We ran PBEsol on NaLiTa2O6 (P4/mmm) (remark: without LO-TO splitting) and found that its ω_max(Γ) is 952 cm^-1.

When AlGaIn3Sb5 (Cm) is calculated with PET-MAD-S 1.6+D3(BJ) (machine-learned potential) (remark: without LO-TO splitting), the ω_max(Γ) is 314 cm^-1.

When lithium strontium aluminum fluoride (LiSrAlF6) (P312) (in the unit cell of LiCaAlF6) is calculated with PET-MAD-S 1.6 (machine-learned potential) (remark: without LO-TO splitting), the ω_max(Γ) is 626 cm^-1.

When HfSi2C3 (Imm2) is calculated with PET-OMAD-S (machine-learned potential) (remark: without LO-TO splitting), the ω_max(Γ) is 869 cm^-1.